Simulation summary

- Ti3Al (trititanium aluminide) (Pmmn): r²SCAN calculated band gap 0.00 eV; vs lab value: Ti3Al (P63/mmc): band gap = 0 eV (metallic, no gap)
- NiRh (P4/mmm): DFT-LDA average volume per atom 11.7 Å^3/atom